Compound & Symmetry & System & Method & Remark & Lowest stable charge state q [e] \\
\hline
GaAl3P4 & P-43m, no. 215 & interstitial platinum (Pt_i), ordered phase of the alloy & DD-RSH-CAM & a lower state may be missing; this method missed its lab check & 0.00 \\